First-principles data

Compound & Symmetry & System & Functional & Result \\
\hline
Zn4P6N12O & I-43m, no. 217 & - & HSE06 hybrid DFT & theoretical maximum gap around the Fermi energy 4.636 eV; theoretical electronic gap between occupied and empty levels 4.636 eV \\
(100) PdCu5 surface & Cmmm, no. 65 & d_slab = 3.7 Å & EV93 & density of states N(E) averaged over approximately E_F ± 0.2 eV 0.321 states/eV per atom \\
Mg2SnSiN4 & P2221 & neutral Sn vacancy, 32-atom cell & r²SCAN+D3(BJ) & theoretical maximum gap around the Fermi energy 0.675 eV; theoretical electronic gap between occupied and empty levels 0.675 eV \\
vanadium aluminium carbide MAX phase & P63/mmc, no. 194 & Pd_Al, 1 of 8 replaced & HSE06 hybrid DFT & density of states N(E) averaged over approximately E_F ± 0.4 eV 0.438 states/eV per atom \\